Task: estimate the HSE06 (relaxed in HSE06) result for chlorine incorporated in place of oxygen in a low-density amorphous InGaZnO$_4$ network (mass density 5.24 g/cm³) (3-fold O site, pre-defect distances 1.84/1.84 Å to Ga and 2.04 Å to Zn) (remark: a learned potential made the glass; not checked against measurements; one site in one model).
Answer: transition level below conduction band (+1/-1) -0.70 eV